First-principles data

1. K2HfH6 in P-62m: r²SCAN ΔEf -0.4 eV per atom
2. Mg6Cd2Zn4Te3S9 in Pm: MACE-MPA-0 (machine-learned potential) ΔEf -0.9 eV per atom
3. HfZrIn2N4 in Imma: PET-MAD-S 1.6 (machine-learned potential) ΔEf -0.9 eV per atom
4. LaY3Cu4S4Te4 in P1: PET-MAD-S 1.6+D3(BJ) (machine-learned potential) ΔEf -1.4 eV per atom
5. Ti3Ru in Cmcm: r2SCAN+rVV10+SOC (remark: doubtful: it includes the strain energy of another functional's geometry) ΔEf -0.4 eV per atom
6. ordered InAs0.4Sb0.6 in Cm: r2SCAN+SOC (remark: doubtful: it includes the strain energy of another functional's geometry) ΔEf -0.3 eV per atom
7. Ti2Te3 in C2/m: GGA-PBEsol ΔEf -0.8 eV per atom
8. MgY5Sc4 in P4/mmm: r²SCAN (remark: doubtful: it includes the strain energy of another functional's geometry) ΔEf 0.1 eV per atom
9. TaRh3 in P6_3/mmc: MACE-MPA-0 (machine-learned potential) ΔEf -0.6 eV per atom
10. In4Al4Se3S5 in Pm: r2SCAN+rVV10 ΔEf -0.8 eV per atom
11. CsNa2TaSeS3 in Cm: WC (remark: doubtful: it includes the strain energy of another functional's geometry) ΔEf -1.1 eV per atom
12. Fe3Ni2Pd3 in Cmmm: RPA@PBEsol (remark: doubtful: it includes the strain energy of another functional's geometry) ΔEf -0.1 eV per atom